Calculated properties

- OH-terminated amorphous Al2O3 (7.2 OH nm⁻²), reaction O-H* + MoCl5 → O-MoCl4* + HCl at a full inhibitor layer of bis(dimethylamino)dimethylsilane (bound by SiMe2(NMe2)2 + H* → SiC4H12N* + C2H7N; 1.8 per nm²), surface cell area 1.11 nm²: r²SCAN+rVV10 (remark: not checked against measurements; one patch of a glass that a learned potential made; the slab has a lower form) energy change of reaction from isolated reactants to adsorbed products -1.07 eV, net reaction energy with reactants and products at infinite separation -1.06 eV
- amorphous In-Zn oxide (In:Zn = 2:1), Zn atom (bonded to 4 O at 1.96 to 2.07 Å), defect-free, quenched sample 1: LAK on r²SCAN geometries (remark: such values missed their lab check; a learned potential made the glass) C_Q (e²qQ/h) of ⁶⁷Zn 20.2 MHz